Computed values

We ran PET-OMAD-S (machine-learned potential) on SrPdO3 in C2/m and found that its volume is 13.4 Å³ per atom.